We ran r2SCAN on C2TaV [R-3m, #166] and found that its energy of formation is -0.58 eV/atom. We ran r2SCAN on CuOSc [P-1, #2] and found that its computed band gap is 0.00 eV. We ran HSE06 on CrKSe2 [R-3m, #166] and found that its computed least direct gap is 2.20 eV. When B4Mo3O15 [Pm, #6] is calculated with HSE06, the computed least direct gap is 3.95 eV. When B2O4V [P21, #4] is calculated with r2SCAN+U, the largest atomic moment is 2.23 μB, the magnetisation is 0.00 T and the lead of parallel spins over the best other order is -15 meV per magnetic atom. When AlCoCr2N4 [R-3m, #166] is calculated with HSE06, the computed least direct gap is 2.29 eV. We ran PBEsol on a (001) slab of Cr2Ga4Lu [I4/mmm, #139] and found that its work function is 4.04 eV. We ran r2SCAN+rVV10 on BiNbO5 [P21/c, #14] and found that its energy of formation is -1.86 eV/atom. We ran r2SCAN on MoPO4 [Cmcm] and found that its density is 4.57 g/cm³, its energy above competing phases is 19 meV/atom and its cohesive energy is 5.53 eV/atom. When Ag2NiF4 [Pbam] is calculated with HSE06, the computed least direct gap is 2.96 eV, the density is 6.00 g/cm³ and the energy above competing phases is -4 meV/atom. We ran r2SCAN+rVV10 on NbNi3P3 [Cmcm, #63] and found that its net moment is 0.00 μB/atom. We ran HSE06 on Sr2HfS4 [Pbam] and found that its computed least direct gap is 2.39 eV. When B3Nb2Rh2 [Pc, #7] is calculated with r2SCAN, the net moment is 0.00 μB/atom. When CsMnAs [P4/nmm] is calculated with r2SCAN+rVV10, the bulk modulus is 25 GPa. When a (20-1) slab of Bi5Fe7O18 [C2, #5] is calculated with r2SCAN, the surface energy is 0.70 J/m2. When SnSb2O7 [C2/c] is calculated with r2SCAN+rVV10, the computed least direct gap is 1.52 eV.